Computed values

With r2SCAN meta-GGA, we obtain for the Vac_Rh⁰ defect in Mg₂Rh [I4/mmm] (cell size N_atoms = 27) an average displacement of first-nearest-neighbor atoms away from the defect site of -0.017 Å and a largest atomic shift in the host crystal of 0.056 Å.